DFT results

CoYSi (P4/nmm, No. 129) was studied in DFT-r2SCAN, where its calculated band gap equals 0.0 eV.